[MACE-MPA-0 (machine-learned potential)] Pb3ZnS2Se2 (P3m1): cell volume per atom = 32.7 Å^3/atom
[PBE] ZrZn3 (Pm-3m): bulk modulus = 94 GPa